First-principles data

Calculations on LaYAl2In2 (P-3m1) with PET-OMAD-S (machine-learned potential) yield a c44 of 52.02 GPa, a Poisson's ratio (Voigt–Reuss–Hill average) of 0.239, a longitudinal sound velocity vl (polycrystalline) of 4.324 km/s, a transverse wave speed cT in a polycrystalline solid of 2.533 km/s and a Debye temperature from elastic constants of 289.7 K.

With PET-OMAD-S (machine-learned potential), we obtain for Be3Se5TeZn3 (P3m1) a c44 of 30.67 GPa, a Poisson's ratio (Voigt–Reuss–Hill average) of 0.276, a longitudinal sound velocity vl (polycrystalline) of 4.706 km/s, a transverse wave speed cT in a polycrystalline solid of 2.619 km/s and a Debye temperature from elastic constants of 317.4 K.

Calculations on Sc3HfAl2C2 (P3m1) with SevenNet-l3i5 (machine-learned potential) yield a c44 of 61.32 GPa, a Poisson's ratio (Voigt–Reuss–Hill average) of 0.250, a longitudinal sound velocity vl (polycrystalline) of 5.939 km/s, a transverse wave speed cT in a polycrystalline solid of 3.428 km/s and a Debye temperature from elastic constants of 437.3 K.

With MACE-MPA-0 (machine-learned potential), we obtain for InZnZr2 (I4/mmm) a c44 of 73.10 GPa, a Poisson's ratio (Voigt–Reuss–Hill average) of 0.300, a longitudinal sound velocity vl (polycrystalline) of 4.433 km/s, a transverse wave speed cT in a polycrystalline solid of 2.367 km/s and a Debye temperature from elastic constants of 288.1 K.

Calculations on Al4CdSSb4 (R3m) with PET-OMat-S (machine-learned potential) yield a c44 of 22.43 GPa, a Poisson's ratio (Voigt–Reuss–Hill average) of 0.276, a longitudinal sound velocity vl (polycrystalline) of 4.436 km/s, a transverse wave speed cT in a polycrystalline solid of 2.469 km/s and a Debye temperature from elastic constants of 265.1 K.

Calculations on AgAu4Ni (P4/mmm) with EAM (force field) yield a c44 of 50.77 GPa, a Poisson's ratio (Voigt–Reuss–Hill average) of 0.393, a longitudinal sound velocity vl (polycrystalline) of 3.387 km/s, a transverse wave speed cT in a polycrystalline solid of 1.420 km/s and a Debye temperature from elastic constants of 190.0 K.

Calculations on Al3Sc2Zn (R-3m) with MACE-MPA-0 (machine-learned potential) yield a c44 of 64.63 GPa, a Poisson's ratio (Voigt–Reuss–Hill average) of 0.211, a longitudinal sound velocity vl (polycrystalline) of 7.021 km/s, a transverse wave speed cT in a polycrystalline solid of 4.249 km/s and a Debye temperature from elastic constants of 535.1 K.

Calculations on Br4K2Te (I4/mmm) with PET-MAD-S 1.6 (machine-learned potential) yield a c44 of 4.23 GPa, a Poisson's ratio (Voigt–Reuss–Hill average) of 0.279, a longitudinal sound velocity vl (polycrystalline) of 2.421 km/s, a transverse wave speed cT in a polycrystalline solid of 1.341 km/s and a Debye temperature from elastic constants of 134.6 K.

With PET-OMat-S (machine-learned potential), we obtain for ordered In0.8Al0.2Sb (I-4m2) a c44 of 26.10 GPa, a Poisson's ratio (Voigt–Reuss–Hill average) of 0.298, a Vickers hardness (empirical model) of 2.863 GPa, a longitudinal sound velocity vl (polycrystalline) of 3.571 km/s, a transverse wave speed cT in a polycrystalline solid of 1.915 km/s and a Debye temperature from elastic constants of 194.3 K.

Calculations on Cd2PoSe (I-42d) with PET-MAD-S 1.6 (machine-learned potential) yield a c44 of 17.25 GPa, a maximum zone-centre phonon frequency ω_max of the modelled cell of 169.8 1/cm, a Poisson's ratio (Voigt–Reuss–Hill average) of 0.362, a longitudinal sound velocity vl (polycrystalline) of 2.988 km/s, a transverse wave speed cT in a polycrystalline solid of 1.390 km/s and a Debye temperature from elastic constants of 145.0 K.

Calculations on Mn2YBiO6 (R3) with PBEsol yield a c44 of 57.29 GPa, a maximum site-projected spin moment of 3.515 μB, a Poisson's ratio (Voigt–Reuss–Hill average) of 0.338, a longitudinal sound velocity vl (polycrystalline) of 5.432 km/s, a transverse wave speed cT in a polycrystalline solid of 2.687 km/s and a Debye temperature from elastic constants of 397.2 K.

Calculations on MgVFe4 (F-43m) with PBEsol (remark: doubtful) yield a c44 of 108.9 GPa, a maximum site-projected spin moment of 1.731 μB, a Poisson's ratio (Voigt–Reuss–Hill average) of 0.255, a longitudinal sound velocity vl (polycrystalline) of 6.509 km/s, a transverse wave speed cT in a polycrystalline solid of 3.731 km/s and a Debye temperature from elastic constants of 537.1 K.